Calculated properties

monoclinic MoNbCa$_2$O$_6$ in P2$_1$/c, no. 14, 600 K; r2SCAN+U; frequency below which heat is carried (50%) 78 cm-1; frequency below which heat is carried (90%) 257 cm-1
monoclinic CuVP$_2$O$_8$ in P2$_1$/m, no. 11, 300 K; r²SCAN; frequency below which heat is carried (50%) 63 cm-1; frequency below which heat is carried (90%) 186 cm-1
BeCr2O4 in Pnma, at 600 K; r2SCAN+U; frequency below which heat is carried (50%) 111 cm-1; frequency below which heat is carried (90%) 245 cm-1
Cr2ReO6 in P42/mnm, at 300 K; r2SCAN+U; frequency below which heat is carried (50%) 81 cm-1; frequency below which heat is carried (90%) 204 cm-1
monoclinic PdGeSe$_3$ in C2/m, no. 12, 600 K; r2SCAN+rVV10; frequency below which heat is carried (50%) 54 cm-1; frequency below which heat is carried (90%) 112 cm-1
BaLa2MnSe5 in I4/mcm, at 300 K; r2SCAN+rVV10; frequency below which heat is carried (50%) 36 cm-1; frequency below which heat is carried (90%) 112 cm-1
tetragonal AlPt$_2$Ti$_2$Sb in I$\bar{4}$2d, no. 122, 300 K; r²SCAN; frequency below which heat is carried (50%) 51 cm-1; frequency below which heat is carried (90%) 103 cm-1
tetragonal Cu$_2$FeSnS$_4$ (CFTS) in I$\bar{4}$2m, no. 121, 300 K; r²SCAN; frequency below which heat is carried (50%) 40 cm-1; frequency below which heat is carried (90%) 69 cm-1
monoclinic VNbO$_4$ in C2/m, no. 12, 300 K; r2SCAN+U; frequency below which heat is carried (50%) 81 cm-1; frequency below which heat is carried (90%) 276 cm-1
Ba3Mg2Sb4 in C2/m, at 300 K; r2SCAN+rVV10; frequency below which heat is carried (50%) 43 cm-1; frequency below which heat is carried (90%) 83 cm-1
monoclinic ZrAs$_2$O$_7$ (zirconium pyroarsenate) in C2/c, no. 15, 600 K; r²SCAN; frequency below which heat is carried (50%) 55 cm-1; frequency below which heat is carried (90%) 253 cm-1
tetragonal ordered In$_{0.5}$Ga$_{0.5}$N in I$\bar{4}$2d, no. 122, 600 K; r²SCAN; frequency below which heat is carried (50%) 83 cm-1; frequency below which heat is carried (90%) 196 cm-1
phenacite-type germanium nitride, 300 K; r²SCAN; frequency below which heat is carried (50%) 123 cm-1; frequency below which heat is carried (90%) 279 cm-1
monoclinic CrSbS$_4$ in C2/m, no. 12, 600 K; r2SCAN+rVV10; frequency below which heat is carried (50%) 68 cm-1; frequency below which heat is carried (90%) 148 cm-1
Sr2YMn3O8 in P4/mmm, at 300 K; r2SCAN+U; frequency below which heat is carried (50%) 91 cm-1; frequency below which heat is carried (90%) 416 cm-1
Cs2La2CeS6 in C2/m, at 300 K; r2SCAN+rVV10; frequency below which heat is carried (50%) 59 cm-1; frequency below which heat is carried (90%) 114 cm-1